Calculated properties

crystal	space group	system	theory	remark	defect formation energy [eV]
Cs2SeCl6	Fm-3m	neutral selenium self-interstitial, relative to the pure elements, supercell of 36 atoms	MACE-MPA-0 (machine-learned potential)	-	0.91
MgTi2Pd9	P4/mmm	neutral Mg-on-Pd antisite (site 4 of 4), 48-atom cell, from the pure elements	HSE06	doubtful: it includes the strain energy of another functional's geometry	-0.70
SrGa2B2O7	Cmcm	neutral oxygen-site vacancy (site 1 of 4), relative to the pure elements, supercell of 48 atoms	r²SCAN+D3(BJ)-ATM	-	5.64
In5S8	I-4m2	neutral sulfur-site vacancy (3-fold site), 26-atom simulation cell, S-rich chemical potentials	HSE06	doubtful: it includes the strain energy of another functional's geometry	-2.05
LaPd4Ag2	I4/mmm	neutral lanthanum-site vacancy, relative to the pure elements, supercell of 28 atoms	PET-OMat-S (machine-learned potential)	-	4.96
α-MoB2	P6/mmm	neutral interstitial carbon atom, 24-atom simulation cell, Mo-rich chemical potentials	PET-OMAD-S (machine-learned potential)	-	4.79
Sr2In2Bi2As	C2/m	neutral arsenic-site vacancy, relative to the pure elements, supercell of 28 atoms	r²SCAN+SOC	doubtful: it includes the strain energy of another functional's geometry	2.00
TaNb2WSe8	Pmm2	neutral niobium-site vacancy (site 1 of 2), relative to the pure elements, supercell of 48 atoms	PET-OMAD-S (machine-learned potential)	doubtful: it includes the strain energy of another functional's geometry	4.86
Pb5Sn3Te8	Cmmm	neutral Te vacancy (site 1 of 5), 32-atom cell, from the pure elements	r2SCAN	-	2.02
Mg15Bi	P-6m2	neutral magnesium-site vacancy (site 4 of 5), 32-atom simulation cell, Bi-rich chemical potentials	r2SCAN	-	0.54
LiBaAlF6	P312	neutral interstitial neon atom, relative to the pure elements, supercell of 27 atoms	PBEsol+D3(BJ)	doubtful: it includes the strain energy of another functional's geometry	0.50
BaIr	P63/mmc	neutral iridium-site vacancy, 32-atom simulation cell, Ba-rich chemical potentials	HSE06	doubtful: it includes the strain energy of another functional's geometry	1.53
HfPtS2Se2	P-3m1	neutral hafnium on the platinum site, relative to the pure elements, supercell of 24 atoms	PET-OMat-S (machine-learned potential)	doubtful: it includes the strain energy of another functional's geometry	-2.07
Hf3CrCo8	R3m	neutral chromium on the cobalt site (site 4 of 4), relative to the pure elements, supercell of 36 atoms	r²SCAN+rVV10	doubtful: it includes the strain energy of another functional's geometry	0.85
Cs2RbK2CuSb2	R-3m	neutral cesium on the potassium site, relative to the pure elements, supercell of 32 atoms	r2SCAN	-	0.18
LaPdCd	P31m	neutral cadmium-site vacancy, relative to the pure elements, supercell of 27 atoms	r²SCAN+SOC	doubtful: it includes the strain energy of another functional's geometry	1.51
MgSnO2	Aem2	neutral tin-site vacancy, relative to the pure elements, supercell of 32 atoms	PET-MAD-S 1.6+D3(BJ) (machine-learned potential)	-	0.44
V2RhPt	Cmmm	neutral vanadium on the rhodium site, relative to the pure elements, supercell of 32 atoms	SevenNet-l3i5 (machine-learned potential)	-	0.76
Ti3Ir2Zn3	P-62m	neutral Ir-on-Ti antisite, 24-atom cell, from the pure elements	PET-OMAD-S (machine-learned potential)	-	1.22
Cd3Zn3S2Se4	Pm	neutral H interstitial, 24-atom cell, from the pure elements	HSE06	doubtful: it includes the strain energy of another functional's geometry	2.60
La4B2N5	C2/m	neutral lanthanum-site vacancy (10-fold site), relative to the pure elements, supercell of 33 atoms	rSCAN	doubtful: it includes the strain energy of another functional's geometry	5.12
Cd4SSeTe2	P-4m2	neutral tellurium on the selenium site, relative to the pure elements, supercell of 32 atoms	WC	doubtful: it includes the strain energy of another functional's geometry	0.42
SrRh2Ga2	I4/mmm	neutral Sr vacancy, 25-atom cell, from the pure elements	PET-OMat-S (machine-learned potential)	-	3.51
In6P5As	C2	neutral indium-site vacancy (site 2 of 3), relative to the pure elements, supercell of 36 atoms	PBEsol	doubtful	3.84
In4SbSe3	I4/mmm	neutral selenium-site vacancy (site 1 of 2), relative to the pure elements, supercell of 32 atoms	r²SCAN+SOC	doubtful: it includes the strain energy of another functional's geometry	1.89
In2AlAsSb2	Pm	neutral indium-site vacancy (site 1 of 4), relative to the pure elements, supercell of 24 atoms	optB88-vdW	doubtful: it includes the strain energy of another functional's geometry	1.12
CaScHf2N4	Imma	neutral nitrogen-site vacancy (next to 2 Ca, 3 Hf and 1 Sc), relative to the pure elements, supercell of 32 atoms	HSE06	doubtful: it includes the strain energy of another functional's geometry	4.15
In7P3As4	R3m	neutral indium-site vacancy (site 4 of 7), relative to the pure elements, supercell of 42 atoms	LDA	doubtful: it includes the strain energy of another functional's geometry	3.81
PbCo2F6	P-31m	neutral O interstitial, 27-atom cell, from the pure elements	PBEsol	doubtful: two programs disagree under PBEsol	-1.19
TiWCN	P3	neutral Ti vacancy (site 1 of 3), 36-atom cell, from the pure elements	HSE06	doubtful: it includes the strain energy of another functional's geometry	7.46
CaMg2La	Fm-3m	neutral calcium-site vacancy, relative to the pure elements, supercell of 32 atoms	r²SCAN+SOC	doubtful: it includes the strain energy of another functional's geometry	1.97
KNaTa2O6	Amm2	neutral sodium-site vacancy, relative to the pure elements, supercell of 40 atoms	r²SCAN+D3(BJ)-ATM	-	4.76